- Al_Mo substitution at the coincidence-site-lattice interface between tetragonal MoSi2(110) and a graphene bilayer, substituting on the most compressed Mo site, one solute atom per 0.71 nm², matched at 4:13 surface cells, rotated by 13.9°, graphene strained by 2.1% and 1.8%: r2SCAN+rVV10 (remark: not checked against measurements; an idealized interface, with no sites tried inside the graphene) energy change on moving the solute from a substitutional site in bulk MoSi2 to the segregation site -0.67 eV
- amorphous 2:1:2 indium-gallium-zinc oxide, O atom (neighbours In at 2.06 Å (which has 4 O), In at 2.10 Å (6 O), In at 2.23 Å (5 O); 2.81 Å from the defect) at interstitial H (charge -1; as H on metal; nearest metals Zn at 1.6 Å, In at 1.9 Å, Ga at 3.4 Å, Zn at 3.5 Å and Zn at 3.5 Å): r²SCAN (remark: not checked against measurements; a learned potential made the glass; usually not the lowest form at this charge; without the cell's charged background, about 0.2 eV higher per unit of positive charge; with the core hole its sign may differ) initial-state ΔBE(O 1s) vs. the O mean in the defect-free film -0.54 eV, initial-state ΔBE(O 1s) vs. the same atom without the defect -0.37 eV
- amorphous HfO2 with 6.7 F per nm², ligand transfer F* + Sn(acac)2 → acac* + SnF(acac), which hands acac to a top Hf atom (originally bonded to 5 F and 1 O), 1.19 nm² cell: ωB97M-V//r2SCAN+rVV10 (remark: r2SCAN+rVV10 missed its lab check on barriers; a higher saddle may lie on the way; a lower path may exist; a more strongly bound state lies off this path; one patch of a glass that a learned potential made; the saddle may be that of another motion; the surface is metastable, as it has a lower form) maximum energy climb along the path through desorption, from any state to a later one 1.07 eV
- InGaZnO4 (indium gallium zinc oxide) (P2/m), aluminum–lithium complex (Al_Ga–Li_Zn), with its cations ordered, net spin 1 μB at charge 0 and 0 μB at charge -1: HISS (remark: the pair isn't bound at some charges; from an extrapolated curve; such values missed their lab check) Franck–Condon shift d_FC in charge state 0, from the geometry of charge state -1 1.26 eV, Huang–Rhys factor on the q = 0 potential energy surface, starting from the q = -1 structure 33
- ordered Hf0.5Zr0.5O2 (Pc), tantalum–hydrogen complex (Ta_Hf–H_i), net spin 1 μB at charge -1 and 0 μB at charge -2, in a metastable form at charge -1: r²SCAN (remark: the host also self-traps holes; such values missed their lab check) PL FWHM (0 K, hole capture, initial charge -2) 0.46 eV
- amorphous 2:3:1 indium-gallium-zinc oxide, H atom (neighbours In at 1.92 Å (which has 5 O), In at 1.92 Å (5 O); nearest O at 2.51 and 2.60 Å) at interstitial H (charge -1; as H on metal; nearest metals In at 1.9 Å, In at 1.9 Å, In at 2.8 Å, Ga at 3.0 Å and Ga at 3.1 Å): LAK on r2SCAN geometries (remark: such values missed their lab check, which had only other elements; a learned potential made the glass; usually not the lowest form at this charge; includes a lasting rearrangement of the glass) ²H quadrupolar coupling constant (C_Q) 0.064 MHz, EFG asymmetry parameter η 0.13
- CHNH2(ads) → CNH2(ads) + H(ads) on CoSi2(110) with mixed Co/Si termination: harmonic transition-state theory on r2SCAN+rVV10//rev-vdW-DF2 (remark: the same calculation in rev-vdW-DF2 missed its lab check on barriers) log10 of the forward rate coefficient in s⁻¹ at 200 °C 4.2, log10 of the forward rate coefficient in s⁻¹ at 300 °C 5.9, log10 of the forward rate coefficient in s⁻¹ at 400 °C 7.1, log₁₀(k_−1/s⁻¹), reverse step, per site with θ = 1 for each reacting adsorbate, T = 300 °C 8.2
- zinc-blende gallium(III) arsenide, boron–oxygen complex (B_Ga–O_As), charge 0, spin 1/2, about C3v symmetry, nucleus: Ga with 4 As at 2.45 to 2.47 Å, 3.61 Å from the atom with the most spin, mean of 3 alike: HSE06 (remark: this charge is never the stable one; the isotropic part lacks core polarization) ⁶⁹Ga isotropic hyperfine coupling 300 MHz, axial hyperfine coupling constant b of ⁶⁹Ga (with A∥ = a + 2b) 8.49 MHz
- decomposition of SiI2* into SiI* and I* over the Mo/Si-terminated (110) facet of MoSi2 in its tetragonal phase: RPBE//rev-vdW-DF2 (remark: the saddle has no imaginary mode on a rigid slab) energy barrier for the surface reaction from the adsorbed initial state 0.01 eV, E_a,app (from the gas-phase reactant) -2.08 eV
- hydroxylated bixbyite Y2O3(111), with 3.1 bridging OH per nm², reaction O-H* + WF6 → O-WF5* + HF (first ligand exchange), 1.94 nm² cell: rev-vdW-DF2//r2SCAN+rVV10 (remark: not checked against measurements; other bonds change too) E_rxn (separated products vs. separated reactants) -1.88 eV, E(adsorbed products) − E(separated reactants), before desorption -2.79 eV, E_des of the gaseous product 0.91 eV
- interstitial O near the interface of HfO2/SiO2 on Si(001) (model 2), 3.2 Å into the amorphous HfO2 from interface 3, the second interface of SiO2 with HfO2, bonded to 1 Hf + 1 Si at charge -2: HSE06 (remark: one site in one model; the defect moves or rebonds away from this site) net spin magnetic moment in charge state -2 0.00 μ_B, d_min of the O atom (bond to Si, q = -2) 1.596 angstrom, IAO partial charge on O (charge state -2) -0.90 e
- LaF3 surface with (0001) orientation, ligand transfer F* + Zn(C2H5)2 → C2H5* + ZnF(C2H5), which hands C2H5 to a top La atom (originally bonded to 9 F), 1.33 nm² cell: transition-state theory on HSE06-D3(BJ)//r2SCAN+rVV10 (remark: r2SCAN+rVV10 missed its lab check on barriers; a lower path may exist; the barrier may be largely the molecule's release from another site; the products lie above the transition state) log10 of the reaction rate per free site (s⁻¹) from the gas at 1 Torr and 150 °C -10.9, log10 of the reaction rate per free site (s⁻¹) from the gas at 1 Torr and 250 °C -8.7, log10 of the reaction rate per free site (s⁻¹) from the gas at 1 Torr and 350 °C -7.2, lg(k/s⁻¹) at 150 °C, reactant already adsorbed -7.7, lg(k/s⁻¹) at 250 °C, reactant already adsorbed -3.8, lg(k/s⁻¹) at 350 °C, reactant already adsorbed -1.2